Simulation summary

Compound	Space group	System	Functional	Remark	Magnetic moment [μB/atom]
BaMnPbSb	Imm2, #44	in the unit cell of BaMnPbBi	vdW-DF-cx	-	0.01
CrZrCN	R3m, #160	ε$_{biax}$ = -1.5% in the (0001) plane	PBEsol	not the ground state	0.50
Sr$_2$TiRuO$_6$	I4/m, #87	ε$_{biax}$ = +1% in the (001) plane	revPBE	-	0.19
MnNbO$_2$S$_2$	Pm, #6	P = 8 GPa	PBE	-	0.50
Ni$_4$TiSiO$_8$	F$\bar{4}$3m, #216	-	RPBE	-	0.57
NbVO$_4$	Cmmm, #65	+0.75% uniaxial strain parallel to [001]	WC	-	0.33
K2NiF4-type potassium tetrafluoromanganate(II)	-	uniaxial [110] strain of +1.5%, laterally clamped	PBEsol+U	-	0.00
CoPtCu	P3m1	+1.6% biaxial strain in the (0001) plane	PBEsol	-	0.65
Na4FeB2O6	Pnnm	-	r²SCAN	-	0.31
ilmenite-type manganese titanate	-	-	PBEsol+U	-	0.00
LaMnFeGe$_2$	I$\bar{4}$m2, #119	-	PBEsol	-	0.52
KFeSe2O8	P321	-	PBE+U	-	0.42